Simulation summary

| Crystal | Symmetry | Case | Functional | Remark | Result |
|---|---|---|---|---|---|
| reaction RuCl3* → RuCl2* + Cl* on Ru/Si-terminated CsCl-type RuSi(110) | - | - | harmonic transition-state theory on r2SCAN+rVV10//rev-vdW-DF2 | the same calculation in rev-vdW-DF2 missed its lab check on barriers; the saddle has no imaginary mode on a rigid slab | log10(kf/s⁻¹) at 200 °C 9.5; log10(kf/s⁻¹) at 300 °C 10.1; log10(kf/s⁻¹) at 400 °C 10.6; log10 of the reverse rate constant in s⁻¹ at 300 °C, per site at unit coverages 7.6 |
| Ti2N | P4_2/mnm, No. 136 | Sn impurity, chemical-potential range limited by precipitation of the pure elements or by vacancies forming spontaneously, without other compounds as competing phases | PBEsol on r2SCAN geometries | the same calculation in r2SCAN missed its lab check; this route is in doubt | activation energy for Ti-vacancy-mediated diffusion at equilibrium under Ti-rich conditions, referenced to the most stable site 5.14 eV; activation energy for Ti-vacancy-mediated diffusion at equilibrium under N-rich conditions, referenced to the most stable site 2.93 eV |
| aqueous [Ni(C5HF6O2)(H2O)4]⁺ | - | octahedral, triplet, ligand bound by 2 carbonyl O; ligand, in any protonation state: hexafluoroacetylacetonate | B3LYP-D4/C-PCM with no outer waters | - | O–H bond length for the most positively charged H 0.971 Å; ZPE 431.7 kJ/mol; CN(Ni) 6 |
| Cu | Fm-3m, No. 225 | Ta_Cu-N_i pair, 108-atom host supercell | RPBE on rescaled r2SCAN geometries | not checked against measurements | maximum binding energy among the configurations examined (attraction positive) 1.395 eV |
| β-Si3N4 | P63/m | B on Si's site next to C on N's site, charge +1, spin 1/2, on the N site with 3 Si at a mean 1.73 Å, about C1 symmetry, nucleus: B with 3 N at 1.47 to 1.50 Å, part of the defect, 2.72 Å from the atom with the most spin | DD-PBE0 on HSE06 geometries | - | isotropic component of the boron-11 hyperfine interaction -1.06 MHz; b(¹¹B) (A∥ = a + 2b) 0.93 MHz; ¹¹B quadrupolar coupling constant CQ 3.40 MHz; Voronoi spin population of the atom 0.011 electrons |
| amorphous HfO2 with 6.7 OH groups/nm² | - | C atom (bonded to 2 H and 2 C; level with the adsorbate-free surface's top heavy atom) of intact adsorbed BuSH, areal coverage of 0.84 per square nanometer | HSE06 ΔSCF on r2SCAN+rVV10 geometries | its lab check passed, but had no case like this; one small patch, and a learned potential made the glass | C 1s core ionization energy (relative to the vacuum level of the surface with no adsorbate, calibrated using one experimental peak) 289.40 eV |
| a-InGaZnO4 (low density, 4.75 g/cc) | - | O atom (bonded to 2 In and 1 Ga; 1.81 Å from the defect) at interstitial H (charge -1; as a hydroxyl; nearest metals Ga at 2.4 Å, Ga at 2.5 Å, Zn at 2.5 Å, Zn at 3.2 Å and In at 3.4 Å) | DFT (r2SCAN) | such values missed their lab check; a learned potential made the glass; metals trap two of the electrons, and in HSE06 such forms are almost never as stable as charge +1; includes a lasting rearrangement of the glass; the sign means little, as η is near 1 | ¹⁷O quadrupole coupling constant (C_Q) 2.66 MHz; EFG asymmetry parameter η 0.97 |
| bare C54-TiSi2(001) | - | Cl atom (bonded to Si, and to Ti of the surface; Cl-Si 2.17 Å, Cl-surface Ti 2.64 Å) of intact adsorbed Si2Cl6, coverage 0.64 per nm² | r2SCAN+rVV10 | the thin slab distorts; the surface is metastable, as it has a lower form; partly dissociated, with a bond stretched by over 18%; at best metastable, as a reacted form is lower; a bond of the surface opens | z − z(top heavy atom of the adsorbate-free surface) 2.6 Å |
| MoP | P-6m2, No. 187 | freestanding 0.8-nm-thick (0001)-oriented thin film, 5 atomic planes, Mo termination on each side, ordered H adsorption on the top surface at 5.5 atoms nm⁻², [1-100] transport at 300 K | DFT (r2SCAN) | not checked against measurements; magnetic here, unlike the bulk, perhaps spuriously; functionals differ widely on its moments | width-normalized ballistic conductance at ΔEF = -0.2 eV 7.79 G₀/nm; width-normalized ballistic conductance at ΔEF = -0.1 eV 6.48 G₀/nm; width-normalized ballistic conductance at ΔEF = +0.1 eV 6.65 G₀/nm; width-normalized ballistic conductance at ΔEF = +0.2 eV 6.23 G₀/nm |
| C solute at the Cu(111)∥bcc-Ta(110) CSL interface | - | 1 solute per 0.78 nm², 14:10 surface unit cell match, twist angle 10.2°, Ta strain 3.1% and -2.7% | DFT (r2SCAN) | not checked against measurements; an idealized interface, with no sites tried inside the Ta; the conductor would break within itself first | free-surface segregation energy from an interstitial site in bulk Cu (negative if bound), solute on the Cu fracture surface -0.28 eV |
| gas-phase reaction Al(CH3)BrCl → AlBrCl + CH3 | - | - | a collision-limit estimate on PBE0-D3(BJ) with Lindemann falloff | not checked against measurements | log10(k_max / s⁻¹) at 300 °C in 100 Pa N2, with k_max an upper bound on the rate constant -12.9 |
| gas-phase dissociation CoCl2(NHMe2)⁻ (in loosely held pieces) → CoCl(NHMe2) + Cl⁻ | - | - | ωB97M-V//ωB97X-D3(BJ) | not checked against measurements | D(0 K) 1.70 eV |